Computed values

At the r2SCAN+U level, MnZr(BO3)2 (No. 148) shows a B0 of 146 GPa.

At the HSE06 level, KCuCdTe2 (No. 62) shows a calculated smallest valence-to-conduction band separation at the same k-point of 1.23 eV.

At the r2SCAN+rVV10 level, double perovskite Cs2AgGaBr6 (211) shows a surface energy of 0.28 J/m2.

At the r²SCAN level, SmTaO4 (Cmc21) shows a density ρ of 8.25 g cm⁻³ and an energy above the lowest-energy combination of other phases of 62 meV atom⁻¹. In experiments on SmTaO4 (C2/c), the density is 8.55 g/cm³ (X-ray diffraction).

According to r2SCAN+rVV10, the (11-20) surface of (Se6)(Te3Se3) (No. 146) has a surface energy of 0.24 J/m2.

According to Eliashberg theory (on r2SCAN's linear response, with PBEsol's spin-orbit correction), ordered Hf0.75Ti0.25N (No. 139) (spin-orbit: if heavy) has an intrinsic coherence length ξ0 (r²SCAN, SOC-corrected where applicable) of 35 nm, a superconducting gap variation across the Fermi surface (r2SCAN, SOC-corrected where applicable) of 35 % and a λ × mean-squared phonon energy from r2SCAN (SOC correction included, if any) of 1098 meV².

According to r2SCAN+DMFT at 600 K with no U on the anions, paramagnetic, at long wavelengths, CaV4O9 (No. 85) has a n(ω→0) from DMFT of 2.17.

According to isotropic Eliashberg theory in PBEsol, HfTaNb2 (No. 225) has a superconducting Tc within the isotropic approximation to Eliashberg theory of 20.2 K.

At the G0W0 from r2SCAN level, SnTe4 (No. 166) (start: r²SCAN) shows a hot-electron lifetime at 2 eV (G0W0) of 4.4 fs, a G₀W₀ IMFP for 2 eV electrons of 3.0 nm, a quasihole lifetime at 2 eV from one-shot GW of 6.9 fs, a G0W0 hole inelastic mean free path at 2 eV of 6.4 nm and a G₀W₀ IMFP for 5 eV electrons of 2.3 nm.

According to r2SCAN+rVV10, Tl2SiTe3 (P21/c) has a B0 of 23 GPa.

According to HSE06, CsKHg2Cd4Te7 (Cmm2) has a volume per atom of 37.4 Å3/atom.

At the PBEsol level, ScBr3 (No. 167) shows a modulus of elasticity in shear of 19 GPa and a modulus of elasticity of 44 GPa.